Si atom adsorbed on the Si termination of CuAl2-type Ta2Si(211), top atoms shifted to the lowest form found in the cut's own cell; RPBE + transition-state theory with r2SCAN vibrations (remark: the same calculation in r2SCAN missed its lab check on pure metals' adatoms; this form of the face wouldn't be stable in equilibrium); log10[Dd (cm²/s)] along [-111] at T = 300 °C: -10.4
Al adatom on Al/Ni-terminated D513 Ni2Al3(11-20), ideal cut; PBEsol + transition-state theory with r2SCAN vibrations (remark: the same calculation in r2SCAN missed its lab check on pure metals' adatoms; its lowest form is Al on Ni's site plus Ni adatom; this ideal face wouldn't be stable in equilibrium); base-10 logarithm of the defect diffusion coefficient (cm²/s) across [001] at 300 °C: -11.9